Crystal, System, Method, Remark, net Bader charge of the zinc atom under attack [e], Atoms-in-molecules (AIM) net charge of the leaving oxygen [e]
vitreous ZnSnO3, "reaction Zn-O + H2O → Zn-OH + H-O of one molecule with one Zn-O bond, at one 2.01 Å bond picked for a low transition state, with the attacked Zn bonded to 4 O, and the leaving O to 2 Sn and 1 Zn at angles of 98° and 132° to the bond, before the molecule comes", r²SCAN+rVV10, a learned potential made the glass, 1.34, -1.28